First-principles data

- SrCu2Sb2O4Se2 (space group I4/mmm): r2SCAN+rVV10 mean atomic volume 17 A^3/atom
- KLa₄Te₅ (space group Immm): r2SCAN+rVV10 mean atomic volume 35 A^3/atom
- BiAlCrO₆ (space group P4₂nm): r²SCAN mean atomic volume 11 A^3/atom
- Y₄Rh₂Zn (space group P4/mmm): r²SCAN mean atomic volume 23 A^3/atom